Relaxed structures from a DFT study of Be on Al's site at the threading screw (c-type) dislocation in AlN (P63mc)

They can include metastable forms and reference structures, such as a clean host or a free molecule. Learned potentials proposed many of the starting structures, and made any amorphous part.

The defect in the dipole's cell (Al335BeN336, charge +1), relaxed in r2SCAN:
672
Lattice="17.0646 -18.8737 2.4891 20.2065 18.8737 -2.4891 0 0 9.9566" pbc="T T T"
N 26.639 11.68 -1.414
N 17.344 11.716 -1.298
N 20.443 11.703 -1.184
N 23.544 11.694 -1.226
N 15.756 14.437 -1.249
Al 14.228 9.901 -1.01
N 18.871 14.424 -1.047
N 21.987 14.407 -1.021
Al 26.669 9.878 -0.877
Al 15.803 7.23 -0.822
Al 25.118 7.185 -0.763
Al 17.34 9.906 -0.751
Al 15.763 12.594 -0.792
Al 23.56 9.886 -0.69
Al 25.114 12.577 -0.667
N 20.415 17.112 -0.749
Al 17.353 4.508 -0.566
Al 23.573 4.49 -0.554
Al 18.9 7.199 -0.65
Al 22.01 7.19 -0.632
Al 20.449 9.892 -0.644
Al 18.886 12.594 -0.589
Al 22.001 12.584 -0.555
Al 20.457 4.5 -0.486
Al 17.305 15.285 -0.432
Al 20.435 15.278 -0.348
N 34.331 1.79 -0.195
N 4.907 4.507 -0.097
Al 1.788 0.883 0.121
Al 4.889 0.884 0.107
N 7.978 4.616 0.101
Al 14.125 -0.923 0.192
Al 26.479 -0.909 0.202
Al 35.94 0.877 0.191
N 31.082 1.716 0.201
N 9.332 2.074 0.174
N 32.82 4.483 0.246
Be 29.069 -1.409 0.283
Al 7.935 0.931 0.257
Al 32.779 0.861 0.362
N 9.6 7.212 0.402
Al 15.773 -3.58 0.485
Al 6.451 3.598 0.489
N 11.16 9.903 0.545
N 11.065 -4.5 0.601
N 11.16 4.506 0.589
N 29.755 -4.479 0.698
Al 11.066 1.5 0.669
N 29.715 4.493 0.661
Al 12.668 -3.527 0.821
Al 7.98 6.352 0.809
N 12.712 7.211 0.762
Al 26.598 -6.352 0.883
Al 28.04 -3.744 0.913
Al 31.299 3.542 0.944
Al 9.449 3.772 0.885
N 28.19 7.185 0.867
N 14.259 9.915 0.892
N 12.877 1.962 1.035
N 26.633 9.873 1.023
N 7.972 -4.487 1.062
N 26.638 4.473 1.085
N 14.287 4.558 1.094
N 15.82 7.22 1.08
N 25.091 7.179 1.135
N 17.357 9.918 1.149
N 15.794 12.636 1.105
Al 11.132 -6.284 1.18
N 9.551 -1.74 1.231
N 28.229 1.727 1.151
Al 11.12 6.306 1.167
N 23.543 9.893 1.211
N 25.086 12.594 1.236
Al 9.572 -8.991 1.319
Al 29.724 -6.283 1.283
N 17.354 4.478 1.335
N 23.558 4.466 1.349
Al 29.779 6.282 1.274
N 18.904 7.191 1.251
N 22.001 7.182 1.27
Al 12.674 9.002 1.324
N 20.449 9.9 1.256
N 18.896 12.617 1.31
N 21.991 12.603 1.345
N 4.89 -4.476 1.36
N 31.207 -1.704 1.429
N 20.454 4.473 1.417
Al 9.561 -3.621 1.518
N 6.416 -1.775 1.54
N 25.121 1.752 1.503
Al 28.227 3.6 1.521
Al 28.222 8.978 1.461
Al 14.218 11.696 1.498
N 17.327 15.323 1.458
N 20.434 15.306 1.549
Al 8.014 -6.302 1.555
N 15.781 1.75 1.569
N 22.014 1.764 1.644
Al 12.709 3.682 1.555
Al 14.24 6.347 1.575
Al 26.669 6.285 1.617
Al 15.786 9.012 1.632
Al 31.215 -3.603 1.723
N 3.33 -1.769 1.693
N 34.326 -1.733 1.724
N 29.79 -1.1 1.702
Al 29.762 0.824 1.657
N 18.897 1.768 1.651
Al 25.107 8.976 1.712
Al 26.65 11.649 1.668
Al 17.338 6.299 1.81
Al 23.56 6.285 1.841
Al 18.891 8.994 1.806
Al 22.002 8.986 1.834
Al 17.329 11.701 1.776
Al 15.744 14.399 1.814
Al 6.461 -3.61 1.926
Al 15.78 3.608 1.907
Al 25.124 3.591 1.912
Al 20.449 6.292 1.902
Al 20.442 11.687 1.891
Al 23.552 11.68 1.851
N 17.318 -0.931 1.977
N 20.451 -0.925 1.957
N 23.585 -0.931 1.976
N 1.781 0.923 2.022
N 4.89 0.93 2.013
Al 18.875 14.385 2.026
Al 3.347 -3.601 2.097
N 14.105 -0.976 2.112
N 26.719 -0.936 2.079
N 7.94 0.943 2.122
N 35.928 0.929 2.087
Al 18.893 3.6 2.059
Al 22.008 3.596 2.061
Al 21.993 14.378 2.054
N 18.884 -3.611 2.243
N 22.007 -3.609 2.25
Al 7.872 -0.884 2.233
Al 10.664 -0.715 2.204
Al 14.147 0.946 2.178
Al 26.641 0.897 2.156
Al 17.329 0.91 2.321
Al 20.451 0.909 2.342
Al 23.569 0.91 2.313
N 32.762 0.974 2.271
Al 20.426 17.068 2.322
N 18.857 -14.38 2.352
N 20.438 -6.292 2.427
N 15.76 -3.619 2.381
N 25.133 -3.606 2.38
Al 1.781 -0.91 2.409
Al 4.881 -0.911 2.353
Al 32.768 -0.892 2.445
Al 35.927 -0.908 2.44
N 10.972 1.001 2.43
N 6.469 3.623 2.395
N 15.73 -14.386 2.456
N 17.309 -11.693 2.527
N 20.423 -11.679 2.491
N 18.874 -8.99 2.519
N 21.985 -8.973 2.548
N 17.323 -6.3 2.486
N 23.558 -6.292 2.519
N 23.523 -11.642 2.607
N 15.764 -9.006 2.636
Al 18.888 -1.78 2.645
Al 22.014 -1.778 2.649
N 14.193 -11.688 2.707
N 25.107 -8.984 2.731
N 14.21 -6.34 2.689
N 12.64 -3.681 2.726
Al 15.752 -1.768 2.718
Al 25.154 -1.77 2.745
Al 3.344 1.782 2.696
N 9.554 3.7 2.745
N 8.027 6.331 2.709
N 26.665 -6.297 2.784
N 28.219 -3.628 2.78
Al 6.429 1.787 2.785
N 31.292 3.658 2.836
Al 17.311 -15.297 2.906
Al 20.416 -15.295 2.873
N 12.642 -8.995 2.89
Al 20.444 -4.473 2.893
Al 28.374 -1.774 2.909
Al 34.396 1.778 2.862
Al 18.875 -12.597 3.045
N 11.079 -11.686 3.003
Al 17.337 -4.478 2.956
Al 23.558 -4.468 2.966
Al 4.905 4.487 2.978
Al 14.205 -15.305 3.09
Al 21.97 -12.584 3.086
Al 17.334 -9.898 3.149
Al 20.43 -9.884 3.107
Al 18.887 -7.182 3.063
Al 21.986 -7.169 3.085
N 11.084 -6.303 3.081
Al 9.494 1.853 3.052
N 11.162 6.284 3.068
Al 15.771 -12.599 3.154
Al 23.519 -9.864 3.22
N 9.534 -8.993 3.218
Al 15.793 -7.205 3.191
N 29.782 -6.256 3.185
Al 14.247 -4.537 3.171
Al 7.977 4.526 3.231
N 29.743 6.293 3.175
N 12.714 8.981 3.224
Al 14.229 -9.894 3.332
Al 25.082 -7.183 3.267
Al 26.636 -4.48 3.251
Al 12.728 -1.957 3.309
Al 32.889 4.525 3.295
Al 12.668 -12.593 3.4
N 9.419 -3.726 3.387
Al 31.384 1.916 3.4
N 28.136 3.667 3.397
N 28.193 8.983 3.362
N 14.268 11.685 3.396
Al 26.636 -9.872 3.473
Al 12.681 -7.201 3.478
N 7.953 -6.332 3.456
N 12.679 3.531 3.454
N 14.255 6.28 3.47
N 26.628 6.297 3.518
Al 9.568 7.198 3.472
N 15.81 8.986 3.53
Al 11.123 -9.896 3.626
Al 28.189 -7.18 3.586
N 31.285 -3.474 3.609
N 29.698 1.099 3.562
N 25.086 8.982 3.613
Al 11.127 9.895 3.625
N 26.632 11.667 3.57
Al 11.101 -4.511 3.667
Al 11.078 4.5 3.685
Al 29.771 4.511 3.743
N 17.353 6.274 3.71
N 23.544 6.27 3.742
N 18.903 8.984 3.707
N 21.997 8.983 3.735
N 17.358 11.694 3.674
N 15.816 14.399 3.705
Al 9.566 -7.209 3.838
Al 29.705 -4.493 3.798
N 6.42 -3.578 3.836
N 10.96 -1.376 3.797
N 15.796 3.566 3.798
N 25.095 3.561 3.818
N 20.45 6.275 3.802
N 20.449 11.696 3.792
N 23.545 11.696 3.753
Al 12.666 7.194 3.851
Al 28.22 7.196 3.939
N 18.898 14.404 3.926
N 3.327 -3.573 3.997
N 26.596 0.852 4.016
N 18.897 3.574 3.958
N 21.997 3.57 3.96
Al 14.228 9.888 3.972
N 21.998 14.406 3.956
N 7.893 -0.869 4.079
N 14.143 0.868 4.093
Al 28.069 1.94 4.078
Al 14.208 4.492 4.147
Al 26.663 9.872 4.106
Al 7.963 -4.595 4.178
Al 9.282 -2.054 4.21
N 17.326 0.878 4.214
N 20.449 0.88 4.24
N 23.555 0.878 4.21
Al 26.647 4.541 4.191
Al 15.781 7.195 4.156
Al 25.105 7.198 4.216
Al 17.339 9.888 4.225
Al 15.786 12.573 4.179
N 20.447 17.106 4.225
N 1.77 -0.881 4.309
N 4.866 -0.879 4.253
N 32.727 -0.862 4.323
N 35.916 -0.878 4.334
Al 12.491 1.775 4.26
Al 18.891 7.19 4.327
Al 22.003 7.189 4.347
Al 20.448 9.886 4.333
Al 23.556 9.889 4.289
Al 25.115 12.58 4.312
Al 4.894 -4.504 4.437
Al 17.325 4.495 4.41
Al 23.56 4.491 4.425
Al 18.894 12.579 4.388
Al 22.004 12.583 4.423
N 18.916 -1.808 4.544
N 22.048 -1.805 4.548
Al 20.446 4.495 4.492
Al 17.344 15.258 4.538
N 15.82 -1.824 4.613
N 25.232 -1.8 4.642
Al 31.136 -1.84 4.614
N 3.363 1.806 4.597
Al 15.725 1.804 4.59
Al 25.122 1.796 4.624
Al 20.451 15.273 4.628
Al 6.423 -1.809 4.676
N 6.505 1.808 4.687
Al 18.881 1.805 4.719
Al 22.005 1.803 4.723
N 17.305 -15.266 4.806
N 20.42 -15.263 4.773
N 20.465 -4.492 4.795
Al 3.333 -1.808 4.776
N 28.609 -1.759 4.826
Al 34.344 -1.804 4.766
N 34.414 1.81 4.76
N 18.875 -12.58 4.946
N 17.345 -4.506 4.856
N 23.604 -4.486 4.872
N 9.687 1.858 4.91
N 4.931 4.497 4.881
N 14.191 -15.263 4.985
N 21.987 -12.568 4.987
N 17.331 -9.898 5.049
N 20.441 -9.88 5.009
N 18.894 -7.192 4.965
N 22.011 -7.179 4.987
Al 17.366 -0.883 5.047
Al 20.473 -0.884 5.028
Al 23.614 -0.882 5.035
N 15.759 -12.58 5.054
N 23.551 -9.867 5.119
N 15.793 -7.229 5.091
N 14.273 -4.614 5.068
N 26.745 -4.479 5.142
N 12.92 -2.072 5.141
Al 26.87 -0.909 5.056
Al 1.809 0.883 5.099
Al 4.926 0.88 5.095
N 8.054 4.517 5.121
Al 17.302 -17.092 5.219
N 14.21 -9.885 5.232
N 25.131 -7.185 5.163
Al 14.319 -0.929 5.217
Al 8.12 0.924 5.188
Al 35.98 0.881 5.167
N 31.497 2.021 5.232
N 32.885 4.577 5.197
N 12.651 -12.555 5.293
Al 18.906 -3.577 5.321
Al 22.02 -3.574 5.325
Al 18.871 -14.394 5.429
N 26.676 -9.88 5.372
N 12.651 -7.206 5.38
Al 15.803 -3.595 5.446
Al 32.924 0.903 5.391
N 9.612 7.197 5.37
Al 15.772 -14.393 5.535
N 11.093 -9.891 5.526
N 28.252 -7.19 5.482
Al 20.446 -6.272 5.504
Al 25.14 -3.567 5.476
Al 6.475 3.581 5.483
N 11.161 9.888 5.524
Al 17.333 -11.696 5.604
Al 20.427 -11.685 5.568
Al 18.887 -8.983 5.596
Al 21.983 -8.97 5.628
Al 17.347 -6.285 5.559
Al 23.552 -6.269 5.599
N 11.09 -4.501 5.566
Al 11.189 -1.496 5.645
Al 29.832 1.36 5.648
N 11.181 4.503 5.579
Al 23.516 -11.665 5.693
Al 15.798 -9.003 5.715
N 9.537 -7.201 5.739
N 29.855 -4.497 5.684
N 29.748 4.501 5.652
N 12.71 7.197 5.749
Al 14.234 -11.678 5.782
Al 25.088 -8.978 5.807
Al 14.272 -6.347 5.782
Al 26.658 -6.277 5.845
Al 28.262 -3.516 5.829
Al 9.579 3.531 5.805
Al 8.019 6.295 5.78
N 28.191 7.201 5.84
Al 12.805 -3.768 5.854
N 28.077 1.91 5.923
N 14.262 9.897 5.872
Al 12.68 -8.994 5.967
N 9.374 -1.957 6.022
Al 31.417 3.717 5.986
N 14.276 4.492 6.03
N 26.644 9.897 6.006
Al 11.126 -11.679 6.087
Al 11.131 -6.3 6.145
N 7.962 -4.551 6.082
N 26.633 4.523 6.095
N 15.815 7.198 6.053
N 25.09 7.198 6.117
N 17.364 9.896 6.126
N 15.827 12.584 6.081
N 12.697 1.745 6.194
Al 11.117 6.286 6.158
Al 29.78 6.302 6.246
N 18.907 7.187 6.229
N 22.003 7.183 6.249
N 20.454 9.896 6.235
N 23.546 9.901 6.19
N 25.098 12.606 6.211
Al 9.574 -8.993 6.294
Al 29.743 -6.28 6.281
N 4.892 -4.47 6.338
N 17.354 4.481 6.313
N 23.56 4.466 6.327
Al 12.676 8.989 6.303
N 18.908 12.604 6.29
N 22 12.605 6.324
N 20.457 4.475 6.394
Al 28.228 8.993 6.44
N 17.36 15.3 6.441
Al 9.542 -3.676 6.539
N 31.356 -1.762 6.462
N 25.144 1.736 6.525
N 15.828 1.778 6.494
Al 12.688 3.625 6.487
Al 28.21 3.631 6.519
Al 14.235 6.304 6.53
Al 14.23 11.679 6.469
N 20.45 15.304 6.528
Al 8.009 -6.341 6.557
N 6.469 -1.746 6.573
N 18.911 1.772 6.621
N 22.02 1.767 6.624
Al 26.667 6.317 6.608
Al 15.787 8.995 6.606
Al 26.674 11.684 6.646
Al 31.314 -3.641 6.715
N 3.352 -1.766 6.678
N 34.424 -1.772 6.664
Al 25.112 8.994 6.692
Al 17.34 6.298 6.788
Al 23.564 6.288 6.818
Al 18.897 8.988 6.785
Al 22.007 8.987 6.812
Al 17.345 11.675 6.756
Al 23.563 11.688 6.829
Al 15.802 14.33 6.802
Al 6.47 -3.605 6.905
N 20.468 -0.924 6.93
N 23.594 -0.934 6.932
Al 15.786 3.612 6.884
Al 25.129 3.592 6.89
Al 20.452 6.292 6.879
Al 20.452 11.684 6.87
N 26.824 -1.025 6.99
N 17.36 -0.929 6.953
N 1.805 0.923 7
N 4.933 0.931 6.991
Al 18.898 3.602 7.033
Al 22.011 3.597 7.039
Al 18.898 14.374 7.006
Al 22.009 14.379 7.033
N 17.307 -17.067 7.119
Al 3.356 -3.599 7.079
N 14.313 -0.939 7.082
Al 26.748 0.902 7.092
N 35.965 0.923 7.07
N 8.143 0.977 7.109
N 18.898 -3.612 7.222
N 22.017 -3.613 7.226
Al 8.107 -0.945 7.174
Al 11.576 0.731 7.169
Al 14.372 0.888 7.191
N 18.872 -14.379 7.33
Al 4.923 -0.909 7.335
Al 30.161 -0.72 7.294
Al 17.365 0.912 7.294
Al 20.461 0.91 7.317
Al 23.576 0.906 7.283
N 32.893 0.9 7.27
Al 20.45 17.066 7.305
N 15.757 -14.372 7.435
N 20.444 -6.297 7.405
N 15.783 -3.621 7.353
N 25.139 -3.625 7.373
N 11.286 -0.986 7.397
Al 1.805 -0.91 7.389
Al 32.951 -0.94 7.411
Al 35.976 -0.915 7.416
N 6.489 3.618 7.379
N 17.32 -11.687 7.505
N 20.434 -11.684 7.47
N 18.881 -8.991 7.497
N 21.992 -8.986 7.528
N 17.332 -6.303 7.461
N 23.56 -6.301 7.498
N 29.87 1.002 7.484
N 23.546 -11.677 7.589
N 15.773 -8.996 7.616
Al 18.908 -1.781 7.626
Al 22.015 -1.781 7.62
N 14.215 -11.658 7.683
N 25.107 -9.003 7.703
N 14.226 -6.325 7.683
N 26.665 -6.346 7.732
N 12.697 -3.693 7.714
N 28.243 -3.717 7.709
Al 15.823 -1.784 7.738
Al 25.124 -1.774 7.675
Al 3.369 1.781 7.671
Al 6.499 1.768 7.721
N 9.608 3.684 7.71
N 8.037 6.338 7.672
Al 17.327 -15.295 7.885
Al 20.432 -15.296 7.85
N 12.647 -8.983 7.868
Al 17.349 -4.484 7.931
Al 20.45 -4.477 7.872
Al 34.433 1.775 7.86
N 31.33 3.624 7.871
Al 18.882 -12.596 8.024
N 11.091 -11.668 7.989
Al 18.892 -7.184 8.042
N 11.088 -6.276 8.047
Al 23.552 -4.48 7.953
Al 12.758 -1.845 8.017
Al 4.915 4.478 7.959
Al 14.229 -15.282 8.052
Al 15.782 -12.588 8.131
Al 21.981 -12.595 8.067
Al 17.339 -9.895 8.129
Al 20.434 -9.889 8.086
Al 21.988 -7.18 8.064
N 11.166 6.304 8.059
N 29.741 6.27 8.146
Al 23.527 -9.888 8.196
N 9.539 -8.972 8.196
Al 15.803 -7.199 8.179
Al 25.08 -7.206 8.236
N 29.784 -6.286 8.18
Al 26.633 -4.551 8.193
Al 14.275 -4.52 8.198
Al 28.034 -1.995 8.211
Al 31.336 1.791 8.196
Al 8.003 4.538 8.16
N 12.717 8.993 8.202
Al 14.238 -9.876 8.313
Al 9.519 1.959 8.297
Al 32.909 4.501 8.312
N 28.196 8.975 8.34
Al 12.7 -12.545 8.383
Al 26.637 -9.889 8.448
N 9.57 -3.523 8.439
N 28.205 3.511 8.429
N 12.828 3.73 8.357
N 14.295 6.336 8.431
N 14.258 11.7 8.368
Al 12.684 -7.188 8.451
N 7.994 -6.273 8.452
N 26.65 6.267 8.506
Al 9.568 7.198 8.456
N 15.817 9.011 8.506
Al 11.126 -9.88 8.607
Al 28.185 -7.197 8.569
N 31.398 -3.646 8.582
Al 11.148 4.513 8.645
N 25.094 8.977 8.592
Al 11.123 9.885 8.603
Al 11.173 -4.492 8.663
Al 29.793 4.487 8.728
N 17.364 6.287 8.691
N 23.551 6.268 8.718
N 18.903 8.994 8.688
N 21.999 8.985 8.714
Al 9.584 -7.187 8.829
Al 29.739 -4.508 8.767
N 6.45 -3.562 8.797
N 29.746 -1.356 8.845
N 11.285 1.382 8.771
N 15.825 3.581 8.794
N 25.104 3.555 8.785
N 20.455 6.28 8.78
Al 12.683 7.209 8.817
N 18.913 3.577 8.933
N 22.007 3.574 8.938
Al 28.229 7.185 8.925
N 3.347 -3.571 8.978
N 26.702 0.82 9.013
N 14.348 0.872 9.039
Al 8.042 -4.487 9.136
N 8.107 -0.865 9.091
Al 14.286 4.598 9.145
N 4.92 -0.876 9.229
N 17.374 0.879 9.194
N 20.461 0.882 9.217
N 23.563 0.877 9.179
Al 28.307 1.77 9.191
Al 12.964 2.057 9.178
Al 26.683 4.484 9.153
Al 9.762 -1.773 9.257
N 1.792 -0.882 9.289
N 32.854 -0.924 9.286
N 35.945 -0.885 9.319
Al 4.924 -4.492 9.413
Al 31.352 -1.956 9.469
N 18.872 -1.808 9.528
N 21.972 -1.811 9.521
Al 6.526 -1.802 9.592
N 15.736 -1.808 9.641
N 25.007 -1.82 9.569
N 3.336 1.808 9.571
N 6.43 1.825 9.617
Al 15.823 1.811 9.628
Al 25.153 1.797 9.555
Al 3.368 -1.806 9.747
Al 18.909 1.811 9.705
Al 22.017 1.81 9.697
N 17.314 -15.267 9.785
N 20.431 -15.264 9.75
N 17.314 -4.499 9.835
N 20.437 -4.497 9.773
Al 34.404 -1.826 9.778
N 18.874 -12.579 9.925
N 18.878 -7.191 9.944
N 23.549 -4.509 9.851
N 12.553 -1.855 9.876
N 14.201 -15.271 9.955
N 15.759 -12.58 10.032
N 21.988 -12.577 9.967
N 17.321 -9.891 10.029
N 20.433 -9.884 9.987
N 21.991 -7.189 9.964
N 27.727 -2.158 9.987
Al 17.318 -0.879 10.038
Al 20.427 -0.882 10.011
Al 23.497 -0.874 10.025
N 23.538 -9.882 10.094
N 15.765 -7.201 10.076
N 25.09 -7.235 10.136
N 26.606 -4.645 10.086
N 14.191 -4.516 10.09
Al 17.322 -17.093 10.199
N 14.204 -9.884 10.213
N 12.654 -12.575 10.285
Al 18.881 -3.577 10.3
Al 21.985 -3.578 10.305
Al 18.878 -14.395 10.407
N 26.669 -9.886 10.351
N 12.636 -7.199 10.35
Al 25.084 -3.592 10.429
Al 15.775 -14.394 10.509
Al 20.427 -11.688 10.546
N 11.09 -9.895 10.506
N 28.226 -7.205 10.471
Al 17.332 -6.279 10.542
Al 20.432 -6.275 10.483
Al 17.33 -11.693 10.582
Al 18.881 -8.983 10.575
Al 21.976 -8.976 10.604
Al 23.532 -6.285 10.573
Al 23.517 -11.674 10.663
Al 15.785 -8.989 10.695
N 9.539 -7.195 10.726
Al 14.234 -11.681 10.766
Al 25.071 -9.003 10.786
Al 14.229 -6.294 10.754
Al 12.675 -8.987 10.946
Al 11.123 -11.689 11.062
N 17.277 -17.071 12.101
